Q: What does hybrid DFT (HSE06) give for Sr4TiOsO8 in Cmmm?
A: The calculated band gap Eg is 0.8 eV.

Task: estimate the hybrid DFT (HSE06) result for K2SbF6 in P42/mnm.
Answer: calculated band gap Eg 1.5 eV

Task: estimate the hybrid DFT (HSE06) result for ghiaraite (CaCl2·4H2O).
Answer: calculated band gap Eg 6.8 eV

Task: estimate the hybrid DFT (HSE06) result for C9H8N2O in P2_1.
Answer: calculated band gap Eg 3.4 eV

Task: estimate the r2SCAN+rVV10 result for K2SrInCl5 in Cmc2_1.
Answer: calculated band gap Eg 3.0 eV

Task: estimate the DFT (r2SCAN) result for Cs2RaP2O6 in R-3m.
Answer: calculated band gap Eg 5.0 eV

Task: estimate the hybrid DFT (HSE06) result for Li2TlBi in Fm-3m.
Answer: calculated band gap Eg 0.0 eV

Task: estimate the hybrid DFT (HSE06) result for Cs2RbVO4 in P21/m.
Answer: calculated band gap Eg 5.5 eV

Task: estimate the DFT (r2SCAN) result for La3Zn3Sn2 in Cmcm.
Answer: calculated band gap Eg 0.0 eV

Q: What does hybrid DFT (HSE06) give for Na2PdBr5 in Cmcm?
A: The calculated band gap Eg is 0.0 eV.

Task: estimate the r2SCAN+rVV10 result for RhRuTe6 in P-1.
Answer: calculated band gap Eg 0.0 eV

Q: What does hybrid DFT (HSE06) give for Sr2HgSb2 in Cmc21?
A: The calculated band gap Eg is 0.6 eV.